With ωB97M-V without VV10//ωB97X-D3(BJ), we obtain for gaseous Mo(NtBu)Me (name: (tert-butylimido)(methyl)molybdenum) a dipole moment of 0.38 D.
With r²SCAN+rVV10, we obtain for the reaction [C4H10O3P]* + Mo(CO)6 → [C4H10O3P]Mo(CO)5* + CO at a full inhibitor layer of butylphosphonic acid (bound by BuPO3H2 + OH* → PC4H10O3* + H2O; 3.4 per nm²), less one molecule per cell, on amorphous SiO2 with 4.1 OH per nm² (1.45 nm² cell) (remark: an unconfirmed saddle; one patch of a glass that a learned potential made; the slab has a lower form) a reacting Mo-O distance at the transition state of 2.65 Å and a reacting Mo-C distance at the transition state of 2.70 Å.
With PBEsol (partly with r²SCAN force constants) + T-matrix and Boltzmann transport, we obtain for As on O's site in wurtzite BeO [P63mc] (charge -1, no free-carrier scattering, averaged over directions) (remark: the same calculation in r2SCAN missed its lab check on dopants that give free carriers; the defect's scattering is probably a little low; the change in the bonds probably reaches beyond the atoms calculated) a κL at 300 K with 1 × 10¹⁷ defects/cm³ of 370 W/mK, a κ_lat(300 K) at a defect concentration of 1×10¹⁸ cm⁻³ of 361 W/mK, a lattice thermal conductivity (LTC) with 1 × 10^19 defects/cm^3 at T = 300 K of 301 W/mK, a phononic thermal conductivity at 300 K with 1 × 10²⁰ defects per cubic centimeter of 140 W/mK and a lattice thermal conductivity at 300 K for a defect concentration of 1 × 10²¹ cm⁻³ of 39.1 W/mK.
With HSE06 on r²SCAN geometries, we obtain for an In atom (bonded to 5 O and 1 H; to 5 O without the defect; 2.14 Å from the defect) at interstitial H (charge -1; as H on metal; nearest metals Ga at 1.6 Å, In at 2.1 Å, Ga at 2.9 Å, Ga at 3.3 Å and Ga at 3.7 Å) in non-crystalline In–Ga–Zn oxide with [In]:[Ga]:[Zn] = 2:1:1 (remark: such values missed their lab check, which had only other elements; a learned potential made the glass; usually not the lowest form at this charge; includes a lasting rearrangement of the glass) a C_Q(¹¹⁵In) of -198 MHz.